Computed values

Crystal, Symmetry, Case, Method, Result
monoclinic ZrHfCl₈, "P2, #3", +1.5% (001) biaxial strain, PBE+D3(BJ), calculated smallest direct gap 3.640 eV
monoclinic ZnMg₅S₆, "C2/m, #12", -, GGA-PBEsol, "minimum optical phonon frequency ω_min at the Γ point (imaginary modes negative) 81.71 cm^-1; relative permittivity εr (electronic contribution, averaged over directions) 6.053; static refractive index n(0) averaged over directions 2.460"